* ZrGeSi in Fdd2, orthorhombic: PET-MAD-S 1.6 (machine-learned potential) formation energy per atom -0.53 eV/atom